Calculated properties

formula & space group & system & theory & result \\
\hline
MgCd4HgSeS5 & Cm & - & r2SCAN meta-GGA & hole mass (harmonic mean over directions) 0.424 m_e; energy of mixing from MgCd4HgSe6 and MgCd4HgS6 in the Cm structure 6.366 meV/atom \\
Zr$_{3}$GeO$_{8}$ & I$\bar{4}$2m & - & MACE-MPA-0+D3(BJ) (machine-learned potential) & formation energy -3.18 eV/atom \\
Hg4SeS3 & P-43m & - & AM05 & volume 27.2 Å³/atom \\
EuGaAl2As & P3m1 & (11-20) surface, 4.2 Å film & DFT (PBEsol) & work function 3.75 eV \\